First-principles data

PBEsol against the same structure relaxed again run on CaO4S in P-6, compare: structure finished: energy in PBEsol above the lower structure in its try's report = 466 meV per atom